Within PBE+U, LaGd3O4Cl4 in Amm2 is found to have a maximum spin magnetic moment on a single atom of 6.840 μ_B.